DFT results

DFT-HSE06 predicts that CrNi3S4 (P-43m) (remark: doubtful) has a maximum atom-resolved spin moment of 1.571 μB.